Simulation summary

At the r²SCAN+rVV10 level, HfCoPdSn in F-43m shows a B_0 of 160 GPa. According to r2SCAN meta-GGA, cubic ZrPt₃ has a B_0 of 242 GPa. At the r2SCAN meta-GGA level, Co₂Rh₄Be₃Al₂ in I4/mmm shows a B_0 of 208 GPa. According to r2SCAN meta-GGA, Ba2LaTi3H3O6 in P63/mmc has a B_0 of 130 GPa. At the r2SCAN meta-GGA level, KBaBi₂CrTc₃O₁₂ in R3 shows a B_0 of 136 GPa. At the r2SCAN meta-GGA level, thulium sesquisulfide in C2/m shows a B_0 of 29 GPa. According to r2SCAN meta-GGA, Co₄NiRh in P-6 has a B_0 of 233 GPa. According to r2SCAN meta-GGA, Mg2RuO4 in P4122 has a B_0 of 163 GPa. According to r2SCAN meta-GGA, TiMnGe in P-62m has a B_0 of 114 GPa. At the r2SCAN meta-GGA level, Fe6CoRhPt in P-3m1 shows a B_0 of 199 GPa. According to r²SCAN+rVV10, gallium monoxide in Pnnm has a B_0 of 38 GPa. At the r2SCAN meta-GGA level, Rh₇IrAl₈ in R3m shows a B_0 of 197 GPa. According to r2SCAN meta-GGA, Y₂ZrSnO₆ in C2 has a B_0 of 145 GPa. According to r2SCAN meta-GGA, GaTi₈N₄ in I4/m has a B_0 of 181 GPa. At the r2SCAN meta-GGA level, GaAlO3 in R-3 shows a B_0 of 245 GPa. At the r²SCAN+rVV10 level, GaSn₂Sb in R3m shows a B_0 of 48 GPa.